First-principles data

At the r²SCAN level, tetragonal SnSc5S4 in I4/m shows a states at Fermi level with spin-orbit coupling of 0.44 per eV per atom.